Relaxed structures from a DFT study of Ru on Zr's site at the prismatic ⟨a⟩ edge dislocation in Zr (P63/mmc)

They can include metastable forms and reference structures, such as a clean host or a free molecule. Learned potentials proposed many of the starting structures, and made any amorphous part.

The defect in the perfect supercell (RuZr255), relaxed in PBEsol with the first 28 atoms held:
256
Lattice="25.4644 0 0 12.7322 22.0528 0 0 0 10.2462" pbc="T T T"
Zr 12.732 7.351 0
Zr 11.141 10.108 0
Zr 14.324 10.108 0
Zr 19.098 12.864 0
Zr 23.873 15.621 0
Zr 27.056 15.621 0
Zr 25.464 18.377 0
Zr 12.732 9.189 2.562
Zr 17.507 11.945 2.562
Zr 22.281 14.702 2.562
Zr 28.648 14.702 2.562
Zr 23.873 17.459 2.562
Zr 27.056 17.459 2.562
Zr 25.464 20.215 2.562
Zr 12.732 7.351 5.123
Zr 11.141 10.108 5.123
Zr 14.324 10.108 5.123
Zr 19.098 12.864 5.123
Zr 23.873 15.621 5.123
Zr 27.056 15.621 5.123
Zr 25.464 18.377 5.123
Zr 12.732 9.189 7.685
Zr 17.507 11.945 7.685
Zr 22.281 14.702 7.685
Zr 28.648 14.702 7.685
Zr 23.873 17.459 7.685
Zr 27.056 17.459 7.685
Zr 25.464 20.215 7.685
Zr 6.371 1.813 -0.001
Zr 9.551 1.836 0
Zr 12.748 1.836 0
Zr 15.948 1.84 0
Zr 19.167 1.867 0
Zr 22.539 1.934 0
Zr 4.764 4.59 0
Zr 7.949 4.585 0
Zr 11.135 4.591 0
Zr 14.324 4.592 0
Zr 17.516 4.597 0
Zr 20.701 4.575 0
Zr 6.354 7.349 0
Zr 9.54 7.346 0
Zr 15.913 7.349 0
Zr 19.094 7.349 -0.001
Zr 22.282 7.359 0
Zr 25.451 7.366 0
Zr 7.952 10.106 0
Zr 17.507 10.108 0
Zr 20.692 10.106 0
Zr 23.869 10.116 0
Zr 27.06 10.123 0
Zr 30.239 10.112 0
Zr 9.548 12.867 0
Zr 12.729 12.863 0
Zr 15.916 12.864 0
Zr 22.282 12.868 0
Zr 25.465 12.868 0
Zr 28.655 12.876 0
Zr 31.838 12.88 0
Zr 11.148 15.629 0
Zr 14.32 15.618 -0.001
Zr 17.507 15.624 0
Zr 20.693 15.619 0
Zr 30.253 15.641 0
Zr 33.441 15.65 0
Zr 12.722 18.398 0
Zr 15.923 18.374 0
Zr 19.103 18.37 0
Zr 22.285 18.376 0
Zr 28.664 18.387 0
Zr 31.872 18.413 0
Zr 35.074 18.424 0
Zr 17.512 21.116 0
Zr 20.705 21.13 0
Zr 23.886 21.134 0
Zr 27.08 21.136 0
Zr 30.29 21.153 0
Zr 33.525 21.193 0
Zr 36.816 21.309 0
Zr 1.484 0.899 2.455
Zr 20.725 0.945 2.532
Zr 25.394 3.593 2.455
Zr 35.053 20.234 2.532
Zr 4.728 0.895 2.563
Zr 7.936 0.912 2.566
Zr 11.131 0.917 2.562
Zr 14.326 0.918 2.562
Zr 17.523 0.923 2.559
Zr 23.892 0.931 2.562
Zr 3.123 3.641 2.558
Zr 6.323 3.656 2.559
Zr 9.523 3.67 2.564
Zr 12.713 3.673 2.562
Zr 15.896 3.675 2.56
Zr 19.068 3.683 2.571
Zr 22.248 3.693 2.576
Zr 4.736 6.406 2.559
Zr 7.933 6.418 2.561
Zr 11.127 6.429 2.562
Zr 14.312 6.429 2.561
Zr 17.49 6.435 2.563
Zr 20.669 6.44 2.554
Zr 23.861 6.43 2.57
Zr 27.012 6.405 2.562
Zr 6.349 9.17 2.564
Zr 9.539 9.179 2.562
Zr 15.91 9.188 2.561
Zr 19.091 9.189 2.561
Zr 22.277 9.184 2.567
Zr 25.459 9.19 2.558
Zr 28.631 9.175 2.566
Zr 7.946 11.931 2.562
Zr 11.132 11.937 2.561
Zr 14.32 11.941 2.561
Zr 20.688 11.943 2.561
Zr 23.869 11.944 2.563
Zr 27.055 11.946 2.562
Zr 30.234 11.939 2.562
Zr 9.54 14.686 2.56
Zr 12.726 14.686 2.563
Zr 15.912 14.696 2.561
Zr 19.095 14.701 2.561
Zr 25.463 14.701 2.561
Zr 31.831 14.706 2.562
Zr 11.132 17.429 2.571
Zr 14.32 17.436 2.554
Zr 17.5 17.457 2.567
Zr 20.687 17.456 2.563
Zr 30.252 17.471 2.559
Zr 33.434 17.472 2.559
Zr 12.73 20.177 2.576
Zr 15.907 20.206 2.57
Zr 19.096 20.21 2.558
Zr 22.28 20.214 2.562
Zr 28.664 20.22 2.559
Zr 31.866 20.236 2.554
Zr 3.136 1.789 5.122
Zr 6.34 1.83 5.123
Zr 9.544 1.833 5.123
Zr 12.737 1.836 5.123
Zr 15.934 1.838 5.123
Zr 19.13 1.835 5.123
Zr 22.308 1.839 5.123
Zr 25.474 1.844 5.121
Zr 4.728 4.568 5.125
Zr 7.927 4.581 5.124
Zr 11.126 4.591 5.123
Zr 14.314 4.591 5.123
Zr 17.494 4.596 5.123
Zr 20.679 4.609 5.123
Zr 23.901 4.585 5.122
Zr 26.99 4.58 5.123
Zr 6.339 7.332 5.124
Zr 9.533 7.342 5.123
Zr 22.272 7.337 5.123
Zr 28.628 7.334 5.123
Zr 15.909 7.352 5.123
Zr 19.094 7.351 5.123
Zr 25.46 7.375 5.123
Zr 7.948 10.098 5.123
Zr 17.505 10.107 5.123
Zr 20.689 10.106 5.123
Zr 23.87 10.111 5.123
Zr 27.055 10.12 5.123
Zr 30.233 10.106 5.123
Zr 9.542 12.858 5.122
Zr 12.73 12.859 5.123
Zr 15.914 12.863 5.123
Zr 22.282 12.866 5.123
Zr 25.465 12.868 5.123
Zr 28.652 12.871 5.123
Zr 31.832 12.871 5.123
Zr 11.135 15.61 5.123
Zr 14.322 15.617 5.122
Zr 17.505 15.621 5.123
Zr 20.691 15.62 5.123
Zr 30.244 15.632 5.123
Zr 33.432 15.638 5.123
Zr 12.74 18.362 5.123
Zr 15.899 18.376 5.123
Zr 19.1 18.373 5.123
Zr 22.285 18.376 5.123
Zr 28.651 18.38 5.123
Zr 31.84 18.394 5.123
Zr 35.027 18.407 5.123
Zr 17.525 21.118 5.123
Zr 20.699 21.128 5.123
Zr 23.88 21.134 5.123
Zr 27.068 21.133 5.123
Zr 30.257 21.135 5.123
Zr 14.33 21.164 5.122
Zr 33.45 21.151 5.123
Zr 36.62 21.158 5.123
Zr 4.726 0.894 7.683
Zr 7.936 0.911 7.68
Zr 11.131 0.918 7.685
Zr 14.325 0.918 7.685
Zr 17.521 0.924 7.687
Zr 20.723 0.944 7.715
Zr 23.89 0.929 7.687
Zr 3.12 3.639 7.689
Zr 6.323 3.654 7.687
Zr 9.523 3.67 7.683
Zr 12.713 3.674 7.684
Zr 15.895 3.676 7.686
Zr 19.066 3.684 7.676
Zr 22.245 3.693 7.668
Zr 4.735 6.406 7.687
Zr 7.933 6.418 7.685
Zr 11.126 6.429 7.684
Zr 14.311 6.429 7.684
Zr 17.489 6.435 7.683
Zr 20.668 6.44 7.691
Zr 23.86 6.43 7.674
Zr 27.011 6.404 7.683
Zr 6.348 9.17 7.683
Zr 9.539 9.178 7.684
Zr 15.91 9.188 7.685
Zr 19.091 9.189 7.685
Zr 22.277 9.183 7.68
Zr 25.459 9.191 7.688
Zr 28.63 9.175 7.68
Zr 7.947 11.931 7.684
Zr 11.132 11.936 7.684
Zr 14.321 11.941 7.685
Zr 20.688 11.943 7.685
Zr 23.869 11.944 7.684
Zr 27.055 11.946 7.684
Zr 30.234 11.938 7.685
Zr 9.539 14.685 7.686
Zr 12.726 14.686 7.683
Zr 15.912 14.696 7.685
Zr 19.096 14.701 7.685
Zr 25.463 14.702 7.685
Zr 31.831 14.705 7.685
Zr 11.132 17.427 7.676
Zr 14.319 17.436 7.691
Zr 17.5 17.458 7.679
Zr 20.687 17.456 7.684
Zr 30.252 17.471 7.688
Zr 33.434 17.47 7.687
Zr 12.728 20.175 7.668
Zr 15.906 20.204 7.674
Zr 19.096 20.21 7.688
Zr 22.28 20.214 7.684
Zr 28.664 20.22 7.688
Zr 31.864 20.235 7.692
Zr 35.051 20.233 7.715
Zr 1.48 0.898 7.789
Zr 25.391 3.59 7.789
Zr 3.205 1.865 10.245
Ru 26.022 2.16 10.238
Zr 27.089 4.601 10.245
Zr 23.844 4.651 10.245
Zr 28.629 7.368 10.245
Zr 14.358 21.083 10.244
